DFT results

ordered Sn0.1Si0.9 (No. 44) was studied in GFN1-xTB (tight binding), where its volume equals 22.7 Å³ per atom. AlBAsSb (No. 160) (ε_biax = +1.5% in the (0001) plane) was studied in MS2, where its density of states within about 0.2 eV of the Fermi level equals 0.091 states/eV per atom. Within PBE, cubic PbBaO3 is found to have a longitudinal speed of sound in a polycrystal of 4.803 km/s, a transverse speed of sound in a polycrystal of 2.876 km/s and an elastic Debye temperature of 368.5 K. Experimentally, PbBaO3 (phase not stated) has a Debye temperature of 166 K (oxygen-deficient, n-type). Ba2RuSnO6 (P4/mmm) was studied in PBEsol, where its density of states within about 0.2 eV of the Fermi level equals 0.358 states/eV per atom, its spin polarisation near the Fermi level equals -33.39 % and its largest spin moment on one atom equals 1.314 μB. Ga2In4P3As3 (No. 8) was studied in r2SCAN, where its electron effective mass equals 0.06 electron masses. Within PBEsol, PbCdSc4 (No. 187) is found to have a density of states within about 0.2 eV of the Fermi level of 1.397 states/eV per atom. Sn4Cu3Au (No. 12) was studied in PBEsol, where its density of states within about 0.2 eV of the Fermi level equals 0.316 states/eV per atom. Within rev-vdW-DF2, NbFeS4 (No. 187) (ε_biax = +3% in the (0001) plane) is found to have a strain normal to the (0001) plane of -1.428 %.